| formula | space group | system | theory | remark | result |
|---|---|---|---|---|---|
| WO2Cl adsorbed on W(110) | - | - | detailed balance with unit sticking on rev-vdW-DF2 | this method missed its lab check on binding energies | log10 of the desorption rate constant in s⁻¹ (200 °C) -37.4; log10 of the desorption rate constant in s⁻¹ (300 °C) -27.6; log10 of the desorption rate constant in s⁻¹ (400 °C) -20.8 |
| pristine Cu(111) surface | - | etch step NF3(g) → F (on 3 Cu) + NF2 (on 1 Cu) (NF3 breaking its N-F bond), surface area of 0.88 nm² per cell | r²SCAN+rVV10 | a structure isn't fully relaxed | Bader charge of the reacting Cu atom at the transition state 0.10 e; Bader charge of the reacting N atom at the transition state 0.68 e; Bader charge of the reacting F atom at the transition state -0.40 e |
| clean (1̄11) surface of monoclinic ZrO₂ | - | ordered monolayer of the alcohol C18H38O (R-OH → RO* + H*, R = octadecyl, H* on a surface anion), packing density 4.51 molecules/nm², 2 per supercell | rev-vdW-DF2 | this kind of calculation missed its lab check; such changes were mostly too negative; protons moved, so the layer isn't quite the equation's product | change in work function on coating (the step in the vacuum level, with no band bending) -1.25 eV |
| gas-phase dissociative electron attachment e⁻ + Ni(MeCp)(OH) → Ni(MeCp) + OH⁻ | - | - | B2GP-PLYP-D3(BJ)//ωB97X-D3(BJ) | not checked against measurements | thermochemical threshold energy at 0 K 1.84 eV |
| polar orthorhombic (Pca21) Hf₀.₅Zr₀.₅O₂ with La on 6.25% of the cation sites and compensating vacancies on 1.56% of the O sites | - | (111)-oriented film at +1% epitaxial strain, biaxial, one Hf₁₅Zr₁₅La₂O₆₃ special quasirandom structure, uniform switching through the t-phase | DFT-PBEsol | not checked against measurements; the tetragonal structure is no minimum here, so the path may pass by others | switching barrier 53.6 meV per formula unit; energy of the reversed state relative to the start, with the dopants left in place 34.6 meV per formula unit; spontaneous polarization (half the charge switched along c) 45.6 μC/cm² |
| α-quartz SiO2(0001) with 9.7 geminal silanols per nm², then modified (added HF: 0.7 per nm²) | - | recoil ejection of F from the surface, 1.44 nm² slab at 0 K, F launched along the outward normal from 2.44 Å below the top atom, 1 bond to substrate Si | DFT (r2SCAN) | not checked against measurements | frozen-atom removal energy (to take neutral F far away with every atom frozen) 7.09 eV |
| the gas-phase dissociation LaCl2(NCO)⁺ → LaCl(NCO)⁺ + Cl | - | - | ωB97M-V//ωB97X-D3(BJ) | not checked against measurements | dissociation energy at 0 K 1.24 eV |
| CH3NC(CH3)NCH adsorbed on Rh(111) | - | - | optB88-vdW//rev-vdW-DF2 | the same calculation in rev-vdW-DF2 missed its lab check; some starts fell apart, so it may be short-lived | formation energy (against CH4(g), NH3(g) and H2(g)) 3.56 eV |
| α-alumina | R3̄c, rhombohedral | C(O) center, charge 0, spin 1, about C2 symmetry, nucleus: O with 4 Al at 1.85 to 1.98 Å, 2.72 Å from the atom with the most spin, mean of 2 alike | PBEsol on HSE06 geometries | - | isotropic ¹⁷O hyperfine coupling a -4.47 MHz; axial ¹⁷O hyperfine coupling b (A∥ = a + 2b) -3.14 MHz; quadrupole coupling eQVzz/h of ¹⁷O 2.32 MHz; net spin on the atom (in its Voronoi cell) 0.037 electrons |
| (101) surface of rutile (P42/mnm) TiO2 | - | with water at a chemical potential of -1.5 eV from a free molecule's energy at 0 K, lowest termination found | r²SCAN+rVV10 | not checked against measurements | water coverage 2.0 H2O per nm² |
| pristine Ir(111) | - | reaction MoCl5 → MoCl4* + Cl*, A = 1.02 nm² per cell | RPBE//r²SCAN+rVV10 | not checked against measurements | reaction energy (from the separated reactants to the adsorbed products) -1.38 eV |
| N vacancy near the SiO₂/Al₀.₂₅Ga₀.₇₅N interface, polar faces of Al₀.₂₅Ga₀.₇₅N | - | 1.3 Å into the Al0.25Ga0.75N from interface 1, the metal face, (0001), of Al0.25Ga0.75N against SiO2, total charge +2, reaction: H in the N vacancy → the vacancy + H on a nearby anion | HISS | one path at one site in one model; may include a change elsewhere in the stack; not checked against measurements | forward barrier 1.65 eV; reverse barrier 2.41 eV; reaction energy (final less initial state) -0.76 eV |
| YCoGa₅ | P4/mmm, tetragonal | crystal structure from r2SCAN | r²SCAN + spin-orbit coupling | - | mean Fermi velocity 7.71 ×10⁵ m/s |
| Ni single atom on pristine 1T-phase HfSe₂ monolayer, free-standing | - | - | rev-vdW-DF2 on r²SCAN+rVV10 geometries | the same calculation in r2SCAN+rVV10 missed its lab check; may not be converged | energy relative to the free atom (at the transition state for passing through) -2.71 eV |
| decomposition of chemisorbed or physisorbed AlHCl₂ to surface-bound AlHCl and Cl on Al/Sc-terminated Al₃Sc(111) | - | - | optB88-vdW//rev-vdW-DF2 | the same calculation in rev-vdW-DF2 missed its lab check | activation barrier from the adsorbed reactant 0.07 eV; energy of the transition state relative to the gas-phase reactant -1.66 eV |
| gas-phase reaction Mg(OtBu)2 + NH3 → Mg(NH2)(OtBu) + tBuOH | - | - | transition-state theory on PBE0-D3(BJ) | not checked against measurements; the saddle lies below the separated products; the reactants first form a complex; the barrier from the reactants' complex may be much higher | log10 of the rate per molecule in s⁻¹ under 100 Pa of the co-reactant (200 °C) 1.9; log10 of the rate per molecule in s⁻¹ under 100 Pa of the co-reactant (300 °C) 3.1; log10 of the rate per molecule in s⁻¹ under 100 Pa of the co-reactant (400 °C) 3.9 |
| a-SiC:H (42 at.% H, Si₄₀C₄₄H₆₀) | - | reaction Si-H + HF → Si-F + H2 of one molecule with one Si-H bond, one 1.49 Å bond chosen for a low-energy saddle point, first shell of the attacked Si: H at 1.49 Å and C at 1.86, 1.90 and 1.92 Å, first shell of the leaving H: 1 Si | PBE0-D3(BJ) on r²SCAN+rVV10 geometries | the same calculation in r2SCAN+rVV10 missed its lab check on reaction energies; the glass is a bond-switching model | reaction energy (from the free gas and the empty glass, with the by-product removed to the gas, negative if favourable) -1.25 eV |
| the reaction Ru(MeCp)2(g) + 12 NH3(g) → Ru(s) + 12 HCN(g) + 19 H2(g) | - | - | RPBE//rev-vdW-DF2 | this method missed its lab check, putting depositions too far uphill | electronic reaction energy 24.09 eV; reaction free energy with each gas at 1 bar (200 °C) 8.08 eV; reaction free energy with each gas at 1 bar (300 °C) 5.66 eV; reaction free energy with each gas at 1 bar (400 °C) 3.19 eV |
| C₂H₂* + O* → CHC* + OH* on Co(0001) | - | - | rev-vdW-DF2 | - | C-H distance in the transition state (breaking bond) 1.42 Å; H-O distance in the transition state (forming bond) 1.28 Å; magnitude of the transition state's imaginary frequency (rigid slab) 1629 cm-1; net Bader charge on the adsorbate in the transition state -1.47 e; zero-point correction to the forward barrier -0.15 eV |
| clean Cu(111) surface versus an a-HfO₂ surface with 6.7 OH groups per nm² | - | initial uptake of (cyclopentadienyl)tris(dimethylamido)hafnium with no inhibitor, p_precursor = 10 Pa | transition-state theory on optB88-vdW//r²SCAN+rVV10 (no better than guessing on published processes) | r2SCAN+rVV10 missed its lab check on sticking probabilities; first steps on ideal surfaces, not a film's selectivity; one patch of a glass that a learned potential made; this approach missed its lab check on selectivity; uptake on Cu(111) may be too high | log10 of the uptake rate on Cu(111) over that on HfO2 (150 °C) -0.1; log10 of the uptake rate on Cu(111) over that on HfO2 (250 °C) -0.8; log10 of the uptake rate on Cu(111) over that on HfO2 (350 °C) -1.6 |
| Σ77 (645)[11-2] symmetric tilt grain boundary in diamond-cubic Si | - | - | DFT (r2SCAN) | not checked against measurements; may depend on the cell's size | work of separation to the crystal's plain, relaxed faces 2.45 J/m² |
| amorphous InGaZnO4 of low density (5.53 g/cm³) | - | In atom (neighbours O at 2.09, 2.10, 2.10, 2.12 and 2.15 Å; nearest metal Zn at 3.19 Å; 2.67 Å from the defect) at interstitial H (charge +1; as a hydroxyl; nearest metals Ga at 2.5 Å, In at 2.7 Å, In at 2.7 Å, In at 2.8 Å and Zn at 3.1 Å) | HSE06 on r²SCAN geometries | such values missed their lab check, which had only other elements; a learned potential made the glass | quadrupole coupling C_Q of ¹¹⁵In 289 MHz; field-gradient asymmetry η 0.23 |
| baddeleyite-type hafnium oxide | - | Sc(Hf) center, overall spin moment 2 μB when the defect charge is +1, 1 μB when it is 0 | HISS + one-dimensional multiphonon theory with HSE06 coupling | the same atoms are lower as another defect; the host also self-traps holes; from an extrapolated curve; such values missed their lab check badly, and real capture can be far faster | direct multiphonon capture cross-section at 300 K (hole capture at charge 0) 2.4e-15 cm² |
| aluminum nitride (AlN) | P6₃mc, hexagonal | knocked-on aluminum atom, wurtzite, coordinated by 4 N, 192-atom supercell at 0 K, recoil direction about 3° from [112̄0] and 33° from the direction to a bonded neighbor, impact parameter 0.2 Å with the Al atom 3.1 Å ahead, single trajectory at a recoil energy of 61.6 eV | HSE06 on r²SCAN geometries | not checked against measurements | energy stored in the relaxed damage 9.25 eV |
| the Ir adatom on Ir/Si-terminated MnP-type IrSi(010) | - | ideal cut | RPBE + transition-state theory with r²SCAN vibrations | the same calculation in r2SCAN missed its lab check on pure metals' adatoms; the perfect crystal would probably distort at 0 K; this ideal face wouldn't be stable in equilibrium; the crystal distorts easily, so it may depend on the cell | log10 of the defect's own diffusion coefficient in cm²/s at 300 °C (along [100]) -12.6 |
| amorphous In-Zn-O with In:Zn = 1:2 | - | O atom (bonded to 4 In at 2.11 to 2.27 Å), pristine structure from quench run 2 | r²SCAN with semicore states | such values missed their lab check; a learned potential made the glass | quadrupole coupling C_Q of ¹⁷O 2.32 MHz |
| Gd-substituted wurtzite GaN (8.33% cation-site substitution) | - | zero pressure, single Ga₄₄Gd₄N₄₈ SQS realization, uniform (no nucleation or domain walls) switching through the layered hexagonal structure | HSE06 on r²SCAN+rVV10 geometries | not checked against measurements | switching barrier 424.7 meV per formula unit |
| gas-phase oxidative addition RhCp + CH4 → RhH(CH3)Cp | - | - | PW6B95-D3(BJ)//ωB97X-D3(BJ) | the same calculation in ωB97M-V missed its lab check on activation energies; DFT didn't confirm the whole path; part of the path wasn't followed, so the barrier may be higher | transition-state enthalpy at 298 K (relative to the separated reactants, triplet path, step 2 of 2) 32.0 kJ/mol |
| O interstitial in amorphous Ga-Zn-O (Ga:Zn = 1:5) | - | site forming a peroxide in charge state 0, one O bonded to Ga (1.94 Å) and two Zn (2.05 and 2.23 Å), the other to two Zn (1.97 and 2.14 Å) | HSE06 (relaxed in HSE06) | a learned potential made the glass; not checked against measurements, and a related check on crystals missed; one site in one model; a lower form of another sort isn't counted | transition level below conduction band (0/-1) 0.80 eV; transition level below conduction band (-1/-2) 1.46 eV; transition level above valence band (0/-1) 1.74 eV; transition level above valence band (-1/-2) 1.08 eV |
| gaseous SiH3(CF3) | - | name: (trifluoromethyl)silane | ωB97M-V//ωB97X-D3(BJ) | not checked against measurements | vertical ionization energy 12.22 eV |
| 4H-SiC (P63mc) with N on 2.78% of the Si sites (1.3×10²¹ cm⁻³) | - | periodic array of neutral dopants, site beside 4 C (quasi-cubic), at the undoped r2SCAN lattice, site symmetry m, no spin-orbit coupling | HSE06 on r²SCAN geometries | not checked against measurements; another form is close in energy, and other methods may prefer it | dopant scattering potential for electrons (rms matrix element times cell volume, between states 0.79 Å⁻¹ apart and 0.40 eV from the band edge) 80 eV Å³ |
| gaseous MoO2Cl(OH) | - | name: chloro(hydroxo)dioxomolybdenum | binary-encounter-Bethe (BEB) theory on Hartree-Fock orbitals with an ωB97M-V threshold | not checked against measurements; Hartree-Fock's electronic state may differ from DFT's | total electron-impact ionization cross section at 12 eV 0.0393 Å²; total electron-impact ionization cross section at 15 eV 0.675 Å²; total electron-impact ionization cross section at 20 eV 2.68 Å²; total electron-impact ionization cross section at 30 eV 6.07 Å²; total electron-impact ionization cross section at 50 eV 9.27 Å²; total electron-impact ionization cross section at 70 eV 10.3 Å² |